Simulation summary

According to MACE-MPA-0 (machine-learned potential), GdGaO3 (space group R3c) has a bulk modulus K of 121 GPa.
At the SevenNet-l3i5 (machine-learned potential) level, Na2PdS2 (space group Cmc21) shows a bulk modulus K of 36 GPa.
According to SevenNet-0 (machine-learned potential), MoPt2Ni2 (space group C2/m) (remark: doubtful: it relaxed to a cell whose proportions differ from the given one's by over 8%) has a bulk modulus K of 232 GPa.
At the LDA level, CsRbH2I4 (space group I422) shows a bulk modulus K of 13 GPa.
At the PBEsol level, HfPdAgAl (space group F-43m) shows a bulk modulus K of 153 GPa.
According to LDA, Li2HfCl6 (space group R-3) has a bulk modulus K of 22 GPa.
At the PBEsol level, ScGaAl2N4 (space group Cmmm) shows a bulk modulus K of 239 GPa.
At the PBEsol level, Ti2Ag2C (space group R-3m) shows a bulk modulus K of 132 GPa.
According to PET-OMAD-S (machine-learned potential), VAl5 (space group P6322) has a bulk modulus K of 119 GPa.
According to PBEsol, Pb2Si3 (space group R-3m) has a bulk modulus K of 52 GPa.
At the r2SCAN level, PtCu3 (space group Pmmm) shows a bulk modulus K of 186 GPa.
According to PBEsol, In2PbCl6 (space group R3) has a bulk modulus K of 9 GPa.
At the HSE06 level, Ca3Hg2P4 (space group C2/m) shows a bulk modulus K of 58 GPa.
According to PET-MAD-S 1.6 (machine-learned potential), Zn6Te5O (space group P31m) has a bulk modulus K of 56 GPa.
According to HSE06, Au2Ag2SnSb (space group I4mm) has a bulk modulus K of 87 GPa.
At the rVV10 level, Sc2N (space group R-3m) shows a bulk modulus K of 102 GPa.